Simulation summary

DFT (r2SCAN) gives calcite-type iron borate (+2% axial strain in the [0001] direction) a magnetic moment of 0.00 μB/atom.